Calculated properties

gaseous AsHBr2, name: dibromoarsine by binary-encounter-Bethe (BEB) theory on G0W0 levels//ωB97X-D3(BJ) (remark: not checked against measurements) -> total electron-impact ionization cross section at 12 eV 0.814 Å², total electron-impact ionization cross section at 15 eV 3.08 Å², total electron-impact ionization cross section at 20 eV 6.48 Å², total electron-impact ionization cross section at 30 eV 10.5 Å², total electron-impact ionization cross section at 50 eV 13.0 Å², total electron-impact ionization cross section at 70 eV 13.0 Å²
surface-fluorinated (-111)-oriented monoclinic HfO2 (fluorine areal density 18.3 nm⁻²), C atom (bonded to O and 2 C) of intact adsorbed acetone, adsorbate coverage of 0.76 per nm² by r2SCAN ΔSCF on r2SCAN+rVV10 geometries (remark: not checked against measurements; the surface is metastable, as it has a lower form; a bond of the surface opens; less sure, as electrons probably drifted into a level that the hole pulls down) -> core-level C 1s binding-energy shift (relative to C bonded to O and 2 C in gaseous acetone) 1.38 eV, final-state (screening) part of the C 1s shift (relative to C bonded to O and 2 C in gaseous acetone) -1.53 eV
the reaction MoF6* → MoF5* + F* on Si-terminated Mo3Si(110) precovered with 17.7 Mo per nm², 1.35 nm² cell by harmonic transition-state theory on RPBE//rev-vdW-DF2 (remark: no saddle, as the path falls straight to the products; may be too fast, as any rise to the separated fragments isn't counted) -> log10 of the reaction probability per collision from the gas (300 °C) 0.0
zircon (ZrSiO4), Co interstitial defect (Co_i) by DD-RSH-CAM (remark: a lower state may be missing; this method missed its lab check on levels) -> emission width at 300 K (hole capture at charge +1) 0.73 eV
zinc-blende InAs (F-43m), Mn on In's site, charge -1, 5 unpaired electrons, no free-carrier scattering by PBEsol (partly with r2SCAN force constants) + T-matrix and Boltzmann transport (remark: the same calculation in r2SCAN missed its lab check on dopants that give free carriers; the defect's scattering is probably a little low; leaves out scattering by the defect's spin or reorientation; the change in the bonds probably reaches beyond the atoms calculated; the host's gap nearly or wholly closes in this functional) -> threshold defect concentration (lowering the lattice thermal conductivity at 300 K by 10%) 2.3e+19 cm⁻³, threshold defect concentration (lowering the lattice thermal conductivity at 300 K by 50%) 4e+20 cm⁻³
reaction cyclo[C(CCH2)CCHCHCH]* → cyclo[CCCHCHCH]* + CH2C* on Co/Si-terminated CoSi2(110) by harmonic transition-state theory on optB88-vdW//rev-vdW-DF2 (remark: the same calculation in rev-vdW-DF2 missed its lab check on barriers; the surface itself rearranges; the barrier may be too low, as DFT didn't follow the whole path) -> log10 of the backward rate constant in s⁻¹ (300 °C, per site at unit coverages) 1.0
wet-chemical oxidation of the Ge-H bond in Ge(GeH3)3-H (cluster model for Ge) with an aqueous H2SO5 solution, 3 additional explicit water molecules, 1 M preassociated etchant, single-step oxidation by B3LYP-D4/C-PCM (remark: this method missed its lab check; B3LYP-D4 and ωB97M-V disagree, so the saddle may be misplaced; ωB97M-V's barriers for Ge and SiGe are far above those from measured etch rates) -> Gibbs energy rise at 25 °C (between the two points that set ωB97M-V's barrier) 79.1 kJ/mol
wurtzite AlN (P63mc), Y on Al's site next to interstitial N, charge +3, atom: Y with 6 N at 2.14 to 3.05 Å, part of the defect by r2SCAN ΔSCF (remark: such values missed their lab check, which had only other elements) -> final-state (screening) part of the Y 3d shift (relative to Y on Al's site at charge 0) -0.09 eV
amorphous indium zinc oxide with an atomic In:Zn ratio of 5:1, O atom (bonded to 4 In; 2.75 Å from the defect) at interstitial H (charge +1; as a hydroxyl; nearest metals In at 2.5 Å, In at 2.6 Å, In at 2.7 Å, In at 2.8 Å and Zn at 2.9 Å) by HSE06 on r2SCAN geometries (remark: such values missed their lab check; a learned potential made the glass) -> quadrupole coupling C_Q of ¹⁷O 2.99 MHz
orthorhombic MoN (molybdenum mononitride) (Pnma), Ge hopping between interstitial positions, setting with b shortest and a longest by RPBE on r2SCAN geometries (remark: not checked against measurements; the perfect host can distort, which makes this less sure) -> migration barrier (along [010]) 2.95 eV, migration barrier (within the (100) plane) 3.01 eV, upper bound on the migration barrier (in all three dimensions) 3.39 eV, solution energy at the highest saddle (against bulk Ge) 9.61 eV, energy of the true interstitial above the lowest form, where it takes a host atom's site 2.00 eV, migration barrier as a true interstitial, never resting on a host atom's site 2.97 eV
amorphous SiO2 with 4.1 OH per nm², reaction O-H* + O-SiHMe2* → (O)2SiMe2* + H2 (later ligand exchange; following O-H* + SiH2Me2 → O-SiHMe2* + H2; the grafted Si is bonded to one O of the surface), 1.45 nm² cell by r2SCAN+rVV10 (remark: one patch of a glass that a learned potential made) -> lower bound on the transition state's imaginary frequency 898 cm-1
AuAl2 (Fm-3m), free-standing 1.1 nm thick (100) film, 7 atomic layers, both faces Al-terminated, 300 K, current along [011] by PBEsol + non-self-consistent spin-orbit coupling on rescaled r2SCAN geometries (remark: not checked against measurements) -> ballistic conductance per width (Fermi level shifted by -0.2 eV) 8.81 G₀/nm, ballistic conductance per width (Fermi level shifted by -0.1 eV) 9.47 G₀/nm, ballistic conductance per width (Fermi level shifted by +0.1 eV) 9.34 G₀/nm, ballistic conductance per width (Fermi level shifted by +0.2 eV) 8.94 G₀/nm
Ge_Al near the a-Al2O3/a-InGa3Zn2O8 interface, a-InGa3Zn2O8 side, 0.1 Å from interface 1, site with 5 O nearest neighbors by HSE06 (remark: one site in one model) -> net spin moment (charge state +1) 0.00 μB, length of the Ge atom's shortest bond, to O (charge state +1) 1.764 Å, intrinsic atomic orbital (IAO) charge of the Ge atom (charge state +1) 1.59 e
SiH(CH3)3* → Si(CH3)3* + H* step on the (111) facet of Ir precovered with 1.9 hfac per nm², 1.61 nm² cell, hfac: hexafluoroacetylacetonate by harmonic transition-state theory on rev-vdW-DF2 (remark: this method missed its lab check on clean surfaces' barriers; may be too fast, as any rise to the separated fragments isn't counted) -> log10 of the forward rate constant in s⁻¹ (200 °C) 11.9, log10 of the forward rate constant in s⁻¹ (300 °C) 11.9, log10 of the forward rate constant in s⁻¹ (400 °C) 11.9
amorphous indium gallium oxide with an atomic In:Ga ratio of 1:5, O atom (bonded to 3 Ga at 1.82 to 1.92 Å), pristine, quenched model 6 by r2SCAN with semicore states (remark: such values missed their lab check; a learned potential made the glass) -> quadrupole coupling C_Q of ¹⁷O 4.07 MHz
a-In–Ga–Zn–O with cation ratio In:Ga:Zn = 1:4:1, O atom (bonded to 2 Ga and 1 Zn; 2.69 Å from the defect) at an O vacancy holding one H (charge +1; as H on metal; the missing O was bonded to 1 In and 2 Ga; nearest metals Ga at 1.8 Å, Ga at 1.9 Å, In at 2.4 Å, Ga at 3.2 Å and Ga at 3.5 Å) by r2SCAN (remark: not checked against measurements; a learned potential made the glass; without the cell's charged background, about 0.2 eV higher per unit of positive charge; with the core hole its sign may differ) -> initial-state O 1s binding-energy shift (relative to its element's mean in the defect-free film) -0.46 eV, initial-state O 1s binding-energy shift (relative to the same atom without the defect) 0.14 eV
sphalerite zinc monoselenide, H-on-Se substitution (H_Se), charge state +1, off-center H, free-carrier scattering neglected, defect concentration 1×10²⁰ cm⁻³ by PBEsol (partly with r2SCAN force constants) + T-matrix and Boltzmann transport (remark: the same calculation in r2SCAN missed its lab check on dopants that give free carriers; the defect's scattering is probably a little low) -> lattice thermal conductivity at 300 K (free paths limited by boundaries to 20 nm) 2.80 W/(m K), lattice thermal conductivity at 300 K (free paths limited by boundaries to 100 nm) 4.50 W/(m K), lattice thermal conductivity at 300 K (free paths limited by boundaries to 1000 nm) 6.77 W/(m K)
MgAl2O4 spinel (Fd-3m), interstitial P by DD-RSH-CAM (remark: the guest may have taken a host atom's site; this charge state isn't settled) -> distance from the P atom to its nearest neighbour, O (charge +5) 1.53 Å, distance from the P atom to its nearest neighbour, Al (charge -3) 2.21 Å
cubic AlAs (aluminium arsenide) (F-43m), Mn on Al's site at the As core of the 90° Shockley partial, Burgers vector 1/6⟨112⟩, line along ⟨110⟩, glide plane (111), core structure: glide set, with the double-period reconstruction, one defect per 16.1 Å of line by HSE06 on r2SCAN geometries (remark: the same calculation in r2SCAN missed its lab check in Si; includes the potential of a charged line, which depends on the cell) -> binding energy to the dislocation (positive if they attract, charge -1) 0.83 eV
zinc-blende gallium monophosphide, P-on-Ga antisite defect (P_Ga), charge +1, spin 1/2, about C3v symmetry, nucleus: P with 4 P at 2.25 to 2.57 Å, part of the defect, 2.57 Å from the atom with the most spin by PBEsol on HSE06 geometries (remark: the isotropic part lacks core polarization; in a test radical the isotropic part was over 25% off the all-electron value) -> isotropic ³¹P hyperfine coupling a 2183 MHz, axial ³¹P hyperfine coupling b (A∥ = a + 2b) 22.0 MHz
*AlHI2 → *AlI2 + *H on NiAl(100) (Al-terminated) by harmonic transition-state theory on optB88-vdW//rev-vdW-DF2 (remark: the same calculation in rev-vdW-DF2 missed its lab check on barriers; an adsorbate has partly split) -> log10 of the backward rate constant in s⁻¹ (300 °C, per site at unit coverages) 8.2
the aqueous cleavage of the Ge-O bond of Ge(OH)3-OGe(OH)3 (a cluster model of GeO2) by HF2⁻, 4 further explicit waters, etchant at 1 mol/L, associative path by LC-ωPBE-D3(BJ)/SMD//B3LYP-D4 (remark: this method missed its lab check; in ωB97M-V/SMD it lies below a neighboring minimum, so is no barrier from that side) -> Gibbs energy of the second transition state relative to the separated reactants (H transfer, 25 °C) 9.6 kJ/mol
tetragonal germanium(IV) oxide, N-on-O substitution (N_O), net spin moment: 1 μB for charge +4, 0 μB for charge +3, metastable defect configuration for charge +3 by DD-r2SCAN (remark: it has rearranged away from the named sites; the same atoms are lower as another defect; one charge is never the lowest (negative U); such values missed their lab check) -> relaxation energy (charge +4, from the geometry of charge +3) 1.64 eV, Huang Rhys factor (charge +4, from the geometry of charge +3) 37, effective phonon energy (charge +4, along the +4/+3 configuration coordinate) 39 meV, relaxation energy (charge +3, from the geometry of charge +4) 1.98 eV, Huang Rhys factor (charge +3, from the geometry of charge +4) 36, effective phonon energy (charge +3, along the +4/+3 configuration coordinate) 51 meV
Ti3SiC2 (P63/mmc), H trapped at a vacancy of Si, H next to 3 Ti by r2SCAN -> vibrational energy ħω of H in the fixed host (lowest of three modes) 124 meV, vibrational energy ħω of H in the fixed host (middle of three modes) 143 meV, vibrational energy ħω of H in the fixed host (highest of three modes) 143 meV